1. monoclinic Ga2TeS [Cm], Zn-on-Ga substitution (ZnGa) (site 1 of 6), site fraction 1/18: r2SCAN+rVV10 (remark: doubtful) total spin magnetic moment of the cell 0.500 Bohr magnetons, largest on-site spin moment 0.073 Bohr magnetons
2. SrAuIn [Pnma]: HSE12s electronic density of states near the Fermi level (within about 0.4 eV) 0.413 states/eV per atom